Simulation summary

- gas-phase dissociative ionization e⁻ + MoO2Cl2(py) → MoOCl2(py)⁺ + O + 2 e⁻, py: pyridine: B2GP-PLYP-D3(BJ)//ωB97X-D3(BJ) (remark: not checked against measurements) thermochemical threshold at 0 K 12.75 eV
- methylated a-SiO2 (SiOCH model) with 2.8 Si-CH3 and 1.4 OH per nm², reaction O-H* + Ru(EtCp)2 → O-Ru(EtCp)* + EtCpH (Ru(EtCp)2 = bis(ethylcyclopentadienyl)ruthenium) at a full inhibitor layer of methanesulfonic acid (bound by MeSO3H + OH* → CH3SO3* + H2O; 0.7 per nm²), 1.45 nm² surface unit cell, gas-phase pressure of 10 Pa: transition-state theory on ωB97M-V//r2SCAN+rVV10 (remark: not checked against measurements; one patch of a glass that a learned potential made; the slab may have a lower form; with estimated vibrations) log10(r_net / s⁻¹) per site at 150 °C, competing reactions neglected -24.7, log10(r_net / s⁻¹) per site at 250 °C, competing reactions neglected -20.2, log10(r_net / s⁻¹) per site at 350 °C, competing reactions neglected -17.1
- gas-phase electron-impact dissociative ionization HOCO + e⁻ → OH⁺ + CO + 2e⁻, parent molecule: hydroxyformyl radical: PBE0-D3(BJ)//ωB97X-D3(BJ) (remark: not checked against measurements) thermochemical threshold at 0 K 14.34 eV
- amorphous In-Ga-Zn-O (In:Ga:Zn = 1:1:2), O atom (neighbours Ga at 1.82 Å (which has 4 O), Ga at 1.86 Å (4 O), Zn at 2.03 Å (4 O)), undefected host, quenched structure no. 5: r2SCAN (remark: not checked against measurements; a learned potential made the glass) initial-state contribution to the O 1s binding energy shift from the average over O atoms in the defect-free film 0.53 eV
- amorphous Ga-Zn-O with Ga:Zn = 1:1, Ga atom (neighbours O at 1.83, 1.83 and 1.86 Å; nearest metal Ga at 2.83 Å; 4.89 Å from the defect) with the most spin in its sphere at an O vacancy holding one H (charge 0; as H on metal; the missing O was bonded to 2 Ga and 1 Zn; nearest metals Zn at 1.9 Å, Ga at 1.9 Å, Ga at 2.3 Å, Zn at 3.3 Å and Ga at 3.3 Å): r2SCAN (remark: not checked against measurements; a learned potential made the glass; this method's Ga and In couplings were 30 to 70% too small in two measured radicals; the isotropic part lacks core polarization; this form is never the stable one in HSE06) ⁶⁹Ga isotropic HFC constant 1009 MHz, smallest-magnitude principal value of the ⁶⁹Ga hyperfine tensor 944 MHz, gallium-69 principal hyperfine parameter A of intermediate magnitude 947 MHz, largest-magnitude principal value of the ⁶⁹Ga hyperfine tensor 1135 MHz
- HCOOH(a) → HCO(a) + OH(a) on fluorine-precovered molybdenum (110) at 10.7 F nm⁻², periodic surface cell of 1.12 square nanometres: harmonic transition-state theory on optB88-vdW//rev-vdW-DF2 (remark: the same calculation in rev-vdW-DF2 missed its lab check on clean surfaces' barriers; the layer has a lower arrangement that the search missed; the barrier may be too high, as the path starts above the reactants' lowest state; the layer rearranges into a higher form than its reference, and a lower one may exist; any barrier to entering the layer is left out) common logarithm of the reaction probability per surface collision from the gas phase at 300 °C, layer blocking not included 0.0
- Co (Fm-3m, cubic), free-standing 0.48 nm diameter [100] nanowire, periodic cell containing 6 atoms: PBEsol (remark: not checked against measurements) energy ΔE above the bulk crystalline phase (T = 0 K) 1.724 eV/atom, excess energy normalized by the nominal surface area at 0 K 3.19 J/m2
- InMe3 adsorbed on bare wurtzite ZnO(10-10), molecular adsorption, coverage 0.75 nm⁻²: r2SCAN+rVV10 (remark: partly dissociated, with a bond stretched by over 18%; at best metastable, as a reacted form is lower in r2SCAN+rVV10) d_min(In_ads-O_surf) 2.17 Å, d_min(C_ads-Zn_surf) 2.04 Å, maximum change in In–C bond length upon adsorption 0.433 Å
- amorphous In-Ga-Zn-O (In:Ga:Zn = 3:1:2), O atom (bonded to 3 In and 1 Zn at 1.95 to 2.29 Å), undefected host, quenched structure no. 7: LAK on r2SCAN geometries (remark: such values missed their lab check; a learned potential made the glass) ¹⁷O C_Q -1.77 MHz
- gaseous RuO, name: ruthenium monoxide: ωB97M-V//ωB97X-D3(BJ) (remark: a ground state's spin is unsure) cation relaxation energy (E_relaxed − E_neutral geometry) -0.05 eV
- first intermediate in the aqueous cleavage of the Si-N bond of Si(NH2)3-NHSiF3 (a cluster model of silicon nitride) by HF with H3O⁺, 3 further explicit waters, etchant at 1 mol/L, its parts already together, associative path; at this point: adduct: ωB97M-V/SMD//B3LYP-D4 Si-N Wiberg bond order (bond to the leaving group) 0.75, IAO atomic charge at the Si centre 1.76 e, IAO charge on the leaving N -1.20 e, Wiberg bond order of the new Si–O bond 0.47
- reaction Ru(acac)(CO)* → Ru(CO)* + acac* on Ru/Si-terminated CsCl-type RuSi(110), acac: acetylacetonate: harmonic transition-state theory on RPBE//rev-vdW-DF2 log10(kf/s⁻¹) at 200 °C 4.9, log10(kf/s⁻¹) at 300 °C 6.4, log10(kf/s⁻¹) at 400 °C 7.5, log10 of the backward rate constant in site⁻¹ s⁻¹ at 300 °C and unit coverages 13.1
- Cu (Fm-3m, cubic), dissolved Si: RPBE on r2SCAN geometries (remark: the same calculation in r2SCAN missed its lab check on differences between solutes) equilibrium activation enthalpy of vacancy-assisted diffusion, with its most stable site as the zero of energy 1.49 eV
- lone Rh adatom on an Zn-doped Rh(111) surface (1/4 of top-layer sites substituted): transition-state theory on r2SCAN+rVV10 with PBEsol's prefactor (remark: not checked against measurements; the slab's magnetism may be an artefact; the added element's arrangement is assumed) hopping rate per path in the easiest direction at 25 °C 4e+06 s⁻¹, hopping rate per path in the easiest direction at 100 °C 5.7e+07 s⁻¹, hopping rate per path in the easiest direction at 250 °C 1.2e+09 s⁻¹, hopping rate per path in the easiest direction at 400 °C 6.2e+09 s⁻¹
- H-decorated N_Si near the (001) Si–Al2O3 interface, at a depth of 3.5 Å in Si, measured from interface 1 between its upper (001) face and Al2O3: HISS (remark: one site in one model; includes a wider rearrangement of the stack; not checked against measurements) binding energy with respect to atomic H (positive = exothermic binding), q = +1 → +1 2.21 eV
- the reaction CH2CHCH* → CH2CHC* + H* on Co/Si-terminated CoSi(100): harmonic transition-state theory on RPBE//rev-vdW-DF2 log10(kf/s⁻¹) at 200 °C 2.9, log10(kf/s⁻¹) at 300 °C 4.7, log10(kf/s⁻¹) at 400 °C 6.0, log10 of the backward rate constant in site⁻¹ s⁻¹ at 300 °C and unit coverages 8.8
- rearranged form of fluorinated monoclinic ZrO2(-111), with F, after replacing 2.3 O per nm² by 2 F each, removal of one surface atom as ZrF4(g), 1.33 nm² cell: rev-vdW-DF2//r2SCAN+rVV10 (remark: not checked against measurements; a rebuilt layer, which a real surface needn't reach; an upper bound) ΔE_removal at the most favorable site found, with any ligands drawn from the surface 2.04 eV
- alpha-Al2O3 (R-3c), S on O's site next to a vacancy of O, in the lowest form on its migration path: HSE06 (remark: a rival form or path lies close; not checked against measurements) minimum principal component of the elastic dipole tensor, charge state +2, Fermi level at the valence band maximum (positive for expansion) 12.0 eV, intermediate principal component of the defect elastic dipole in charge state +2, Fermi energy at the valence-band maximum, positive for a defect that expands the host 21.2 eV, largest eigenvalue of the defect force-dipole tensor at charge +2, with the Fermi level at the valence band edge (positive when the defect expands the lattice) 43.2 eV
- gas-phase dissociation SbH2(NHMe)⁻ → SbH(NHMe) + H⁻: ωB97M-V//ωB97X-D3(BJ) (remark: not checked against measurements; the ion is at best metastable) ΔE of dissociation at 0 K 1.57 eV
- CH2OH* → CH2* + OH* on the Si-terminated (10-11) surface of hexagonal MoSi2: r2SCAN+rVV10//rev-vdW-DF2 (remark: the same calculation in rev-vdW-DF2 missed its lab check; the surface itself rearranges) activation energy from the adsorbed reactant 0.84 eV
- Ge(111) surface with every top-layer atom capped by a single H, recoil ejection of GeH from the surface, single trajectory, recoil energy 7.214 eV, whole GeH group kicked along the outward surface normal, 3 Ge–Ge bonds to the surface, group's Ge atom 1.55 Å below the topmost atom, 1.25 nm² cell, 0 K: r2SCAN molecular dynamics attractive force drawing GeH back to the surface after 167.96 fs 0.26 eV/Å
- LaF3(0001), ligand transfer F* + HCl → Cl* + HF, which hands Cl to a top La atom (originally bonded to 9 F), 1.33 nm² cell: transition-state theory on rev-vdW-DF2//r2SCAN+rVV10 (remark: r2SCAN+rVV10 missed its lab check on barriers; the products lie above the transition state) log10 r (r in s⁻¹ per free site) from the gas phase at 1 Torr, 250 °C 4.6, log10 r (r in s⁻¹ per free site) from the gas phase at 1 Torr, 350 °C 4.2, log10 of the unimolecular rate constant in s⁻¹ at 150 °C, adsorbed state to transition state 9.8, log10 of the unimolecular rate constant in s⁻¹ at 250 °C, adsorbed state to transition state 10.3, log10 of the unimolecular rate constant in s⁻¹ at 350 °C, adsorbed state to transition state 10.6
- amorphous HfO2 surface at a coverage of 6.7 OH per nm², surface Hf atom (bonded to 6 O, and to S of the adsorbate; 3.3 Å below the adsorbate-free surface's top heavy atom) beside intact adsorbed EtSH, adsorbed at an areal density of 0.84/nm²: HSE06 ΔSCF on r2SCAN+rVV10 geometries (remark: its lab check passed, but had no case like this; one small patch, and a learned potential made the glass; its calibration, in a metal, may not carry over; less sure for a transition metal in a compound) binding energy Eb of the hafnium 4f7/2 level with respect to the vacuum level of the surface without adsorbates (calibrated to one measured line) 20.73 eV
- the gas-phase dissociative ionization e⁻ + BH2(NHMe) → BH(NHMe) + H⁺ + 2 e⁻: B2GP-PLYP-D3(BJ)//ωB97X-D3(BJ) (remark: not checked against measurements) thermochemical threshold at 0 K 18.03 eV
- gaseous Nb(NH2)4, name: tetraamidoniobium: r2SCAN-D4//ωB97X-D3(BJ) (remark: not checked against measurements; a ground state's spin is unsure; the ion is at best metastable) adiabatic EA -0.37 eV, negative-ion vertical detachment energy 0.65 eV
- amorphous In-Ga-O with In:Ga = 3:1, Ga atom (bonded to 5 O; to 4 O without the defect; 3.59 Å from the defect) at an O vacancy holding one H (charge -1; as H on metal; the missing O was bonded to 2 In and 1 Ga; nearest metals In at 2.0 Å, In at 2.0 Å, In at 3.4 Å, In at 3.4 Å and In at 3.5 Å): r2SCAN (remark: not checked against measurements; a learned potential made the glass; metals trap two of the electrons, and in HSE06 such forms are almost never as stable as charge +1; without the cell's charged background, about 0.2 eV higher per unit of positive charge; with the core hole its sign may differ) initial-state contribution to the Ga 1s binding energy shift from the average over Ga atoms in the defect-free film -0.30 eV, initial-state Ga 1s core-level shift (CLS) from the same atom's binding energy in the pristine structure -0.33 eV
- wurtzite AlN (P63mc), interstitial N, charge -2, spin 1/2, about Cs symmetry, nucleus: Al with 4 N at 1.75 to 1.92 Å, 1.75 Å from the atom with the most spin: r2SCAN on HSE06 geometries (remark: this charge is never the stable one; the isotropic part lacks core polarization) ²⁷Al Fermi contact coupling A_iso -17.6 MHz, axial hyperfine coupling constant b of ²⁷Al with A∥ = a + 2b 2.42 MHz
- pristine TiN(100), reaction [C4H12NSi]* + Zr(NMe2)4 → NMe2* + [C4H12NSi]Zr(NMe2)3* (Zr(NMe2)4 = tetrakis(dimethylamido)zirconium) at a full inhibitor layer of bis(dimethylamino)dimethylsilane (bound by SiMe2(NMe2)2 → SiC4H12N* + C2H6N*; 1.1 per nm²), 1.78 nm² surface unit cell, gas-phase pressure of 10 Pa: transition-state theory on optB88-vdW//r2SCAN+rVV10 (remark: not checked against measurements; a higher saddle may lie on the way; from a constrained structure, not a true saddle; with estimated vibrations) Arrhenius activation energy for reaction from the adsorbed state (250 °C) 2.91 eV, log10 of the first-order rate constant for reaction of the adsorbed species, in s⁻¹, at 250 °C -20.6, lg(rf / s⁻¹) per site, reverse reaction excluded, T = 250 °C -26.7
- CoSi2 (Fm-3m, cubic), Pt_{i} diffusion: r2SCAN net Bader charge of the Pt atom in the transition state -1.79 e, Pt magnetic moment at the saddle point 0.0 μ_B, defect relaxation volume in the saddle-point configuration 21.6 Å³, minimum Pt-Si distance at the transition state 2.30 Å, minimum Pt-Co distance at the transition state 2.67 Å
- amorphous Na2Si2O5, reaction Na-O + H2O → Na-OH + H-O of one molecule with one Na-O bond, lowest found in a search over such bonds: r2SCAN on r2SCAN+rVV10 geometries (remark: barely checked against measurements; a learned potential made the glass; probably about 0.2 eV too low, to judge by coupled cluster on molecules; the search is unsure in glasses with a metal; not counting bonds whose product is barely a minimum; includes a lasting rearrangement of the glass) saddle-point energy (isolated molecule + pristine glass taken as zero) -0.54 eV
- surface reaction AlHI_ads → AlH_ads + I_ads on Al3Sc(111), Al/Sc termination: rev-vdW-DF2 (remark: this method missed its lab check) activation energy from the adsorbed reactant 0.09 eV
- antiparallel bilayer PtS2 sliding from AbC AcB to AbC BaC stacking, biaxial strain of +2%, stacking sequence read from the bottom up, capital letters denote anions: rev-vdW-DF2 (remark: the same calculation in r2SCAN+rVV10 missed its lab check; sensitive to the choice of valence shells) shear DW width (FK model) 2.98 nm